Calculated properties

formula  space group  system  method  result
Ti₃VN₄  Cmmm, orthorhombic  ε_biax = -0.75% in the (001) plane  r²SCAN  longest distance from Ti to its first shell of neighbours 2.104 Å; strain normal to the (001) plane 0.464 %
Hf₂TiTe₆  C2/m, monoclinic  ε_biax = -2% in the (100) plane  r2SCAN+D3(BJ)  longest distance from Ti to its first shell of neighbours 2.799 Å; strain normal to the (100) plane 1.665 %
WTi₂IrO₈  Cmm2, orthorhombic  at 5 GPa  r²SCAN  longest distance from Ti to its first shell of neighbours 2.042 Å; change in volume -1.883 %
Ca₂Ti₂SnO₈  C2/m, monoclinic  under uniaxial strain of -3% in the [001] direction  HSE06  longest distance from Ti to its first shell of neighbours 2.145 Å; mean transverse strain 1.046 %